tetragonal ScRuIn (I4mm)
functional: DFT (PBEsol)
polycrystalline shear modulus in the Voigt-Reuss-Hill approximation: 67.22 GPa
Young's modulus E in the Hill approximation: 171.7 GPa
stiffness matrix element C11: 209.3 GPa
stiffness matrix element C12: 101.6 GPa
stiffness matrix element C13: 99.14 GPa
stiffness matrix element C33: 153.2 GPa

orthorhombic TiCu2Ni3 (Imm2)
functional: SevenNet-l3i5 (machine-learned potential)
polycrystalline shear modulus in the Voigt-Reuss-Hill approximation: 65.66 GPa
Young's modulus E in the Hill approximation: 178.0 GPa
ω_max(Γ) of the simulation cell: 413.1 1/cm
ΔE_mix vs. F-43m TiCu5 and F-43m TiNi5: 5.036 meV/atom
Poisson's ratio from the Hill-averaged bulk and shear moduli: 0.355
longitudinal sound speed in the polycrystalline material: 6.060 km s⁻¹

rhombohedral Ti2CSb (R-3m)
functional: SevenNet-l3i5 (machine-learned potential)
polycrystalline shear modulus in the Voigt-Reuss-Hill approximation: 42.81 GPa
Young's modulus E in the Hill approximation: 115.7 GPa
stiffness matrix element C11: 208.2 GPa
stiffness matrix element C12: 98.74 GPa
stiffness matrix element C13: 91.09 GPa
stiffness matrix element C33: 193.7 GPa

TaW5Mo (Fmm2)
functional: MACE-MPA-0 (machine-learned potential)
polycrystalline shear modulus in the Voigt-Reuss-Hill approximation: 132.4 GPa
Young's modulus E in the Hill approximation: 351.9 GPa
Poisson's ratio from the Hill-averaged bulk and shear moduli: 0.329
longitudinal sound speed in the polycrystalline material: 5.466 km s⁻¹
transverse acoustic velocity v_T in polycrystalline form: 2.757 km s⁻¹
elastic Debye temperature θ_D: 363.0 K

hexagonal Nb2NiAl3 (P63/mmc)
functional: PET-OMat-S (machine-learned potential)
polycrystalline shear modulus in the Voigt-Reuss-Hill approximation: 107.5 GPa
Young's modulus E in the Hill approximation: 260.9 GPa
stiffness matrix element C11: 293.0 GPa
stiffness matrix element C12: 61.97 GPa
stiffness matrix element C13: 91.50 GPa
stiffness matrix element C33: 290.3 GPa

monoclinic Pt2CoNi4Al7 (Pm)
functional: SevenNet-l3i5 (machine-learned potential)
remark: doubtful: it relaxed to a cell whose proportions differ from the given one's by over 8%
polycrystalline shear modulus in the Voigt-Reuss-Hill approximation: 33.58 GPa
Young's modulus E in the Hill approximation: 94.18 GPa
ω_max(Γ) of the simulation cell: 387.2 1/cm
ΔE_mix vs. P2/m Pt2Ni5Al7 and P2/m Pt2Co5Al7: -4.274 meV/atom
Poisson's ratio from the Hill-averaged bulk and shear moduli: 0.402
longitudinal sound speed in the polycrystalline material: 5.048 km s⁻¹

orthorhombic BeCd3Te2Se2 (Cmm2)
functional: r2SCAN meta-GGA
polycrystalline shear modulus in the Voigt-Reuss-Hill approximation: 19.08 GPa
Young's modulus E in the Hill approximation: 50.81 GPa
ΔE_mix vs. P-43m BeCd3Se4 and P-43m BeCd3Te4: 17.68 meV/atom
Poisson's ratio from the Hill-averaged bulk and shear moduli: 0.332
longitudinal sound speed in the polycrystalline material: 3.701 km s⁻¹
transverse acoustic velocity v_T in polycrystalline form: 1.858 km s⁻¹

monoclinic GeSi8C (Cm)
functional: GFN1-xTB (tight binding)
polycrystalline shear modulus in the Voigt-Reuss-Hill approximation: 49.15 GPa
Young's modulus E in the Hill approximation: 125.4 GPa
Poisson's ratio from the Hill-averaged bulk and shear moduli: 0.276
calculated Vickers hardness (empirical relation): 7.421 GPa

tetragonal Ta4NiPt (I422)
functional: EAM (force field)
polycrystalline shear modulus in the Voigt-Reuss-Hill approximation: 52.01 GPa
Young's modulus E in the Hill approximation: 141.6 GPa
ΔE_mix vs. I4/mcm Ta2Ni and I4/mcm Ta2Pt: 1.437 meV/atom
Poisson's ratio from the Hill-averaged bulk and shear moduli: 0.362
longitudinal sound speed in the polycrystalline material: 3.842 km s⁻¹
transverse acoustic velocity v_T in polycrystalline form: 1.789 km s⁻¹

orthorhombic HfZr5Sn2Ge (Amm2)
functional: SevenNet-0 (machine-learned potential)
polycrystalline shear modulus in the Voigt-Reuss-Hill approximation: 19.77 GPa
Young's modulus E in the Hill approximation: 55.75 GPa
ω_max(Γ) of the simulation cell: 227.2 1/cm
ΔE_mix vs. P-62m Hf6Sn2Ge and P-62m Zr6Sn2Ge: -6.312 meV/atom
Poisson's ratio from the Hill-averaged bulk and shear moduli: 0.410
longitudinal sound speed in the polycrystalline material: 4.066 km s⁻¹

trigonal Tl7InTe4 (P3m1)
functional: PET-OMAD-S (machine-learned potential)
polycrystalline shear modulus in the Voigt-Reuss-Hill approximation: 10.67 GPa
Young's modulus E in the Hill approximation: 27.62 GPa
ω_max(Γ) of the simulation cell: 112.7 1/cm
ΔE_mix vs. P-3m1 In2Te and P-3m1 Tl2Te: 2.193 meV/atom
Poisson's ratio from the Hill-averaged bulk and shear moduli: 0.295
longitudinal sound speed in the polycrystalline material: 2.061 km s⁻¹

Ca3PCl3 (Pm-3m)
functional: PET-OMAD-S (machine-learned potential)
polycrystalline shear modulus in the Voigt-Reuss-Hill approximation: 30.05 GPa
Young's modulus E in the Hill approximation: 73.48 GPa
stiffness matrix element C11: 105.3 GPa
stiffness matrix element C12: 13.54 GPa
stiffness matrix element C44: 22.49 GPa
Poisson's ratio from the Hill-averaged bulk and shear moduli: 0.223

orthorhombic Zn8SeTe7 (Pmm2)
functional: PET-OMat-S (machine-learned potential)
polycrystalline shear modulus in the Voigt-Reuss-Hill approximation: 20.84 GPa
Young's modulus E in the Hill approximation: 53.96 GPa
Poisson's ratio from the Hill-averaged bulk and shear moduli: 0.295
longitudinal sound speed in the polycrystalline material: 3.646 km s⁻¹
transverse acoustic velocity v_T in polycrystalline form: 1.966 km s⁻¹
elastic Debye temperature θ_D: 213.2 K

monoclinic Sr4PSbCl2 (P2/m)
functional: PET-MAD-S 1.6 (machine-learned potential)
polycrystalline shear modulus in the Voigt-Reuss-Hill approximation: 19.97 GPa
Young's modulus E in the Hill approximation: 48.63 GPa
ω_max(Γ) of the simulation cell: 239.2 1/cm
Poisson's ratio from the Hill-averaged bulk and shear moduli: 0.218
longitudinal sound speed in the polycrystalline material: 3.885 km s⁻¹
transverse acoustic velocity v_T in polycrystalline form: 2.334 km s⁻¹

cubic Zr4Fe3RuCo16 (P-43m)
functional: MACE-MPA-0 (machine-learned potential)
polycrystalline shear modulus in the Voigt-Reuss-Hill approximation: 66.27 GPa
Young's modulus E in the Hill approximation: 177.7 GPa
ω_max(Γ) of the simulation cell: 319.9 1/cm
ΔE_mix vs. F-43m ZrFeCo4 and F-43m ZrRuCo4: 5.526 meV/atom
Poisson's ratio from the Hill-averaged bulk and shear moduli: 0.341
longitudinal sound speed in the polycrystalline material: 5.713 km s⁻¹

KCrTe2 (R-3m)
functional: DFT (PBEsol)
polycrystalline shear modulus in the Voigt-Reuss-Hill approximation: 21.79 GPa
Young's modulus E in the Hill approximation: 54.74 GPa
largest single-site spin moment (m_max): 3.061 μB
Poisson's ratio from the Hill-averaged bulk and shear moduli: 0.256
longitudinal sound speed in the polycrystalline material: 3.616 km s⁻¹
transverse acoustic velocity v_T in polycrystalline form: 2.071 km s⁻¹